r2SCAN predicts that the Mo3V3Si2 (10-10) surface [R32] (5.8 Å film) has a surface energy of 2.95 J/m2. SevenNet-l3i5 (machine-learned potential) predicts that the Pt2Co3Fe5 (1 0 1) surface [P4/mmm] (10.8 Å film) has a surface energy of 2.53 J/m2. PBEsol gives the In2AuYb (0 0 1) surface [Cmcm] (15.0 Å film) a surface energy of 1.07 J/m2. HISS gives the (100) surface of TiTa2Nb2 [C2/m] (13.4 Å film) (remark: doubtful: it includes the strain energy of another functional's geometry) a surface energy of 3.04 J/m2.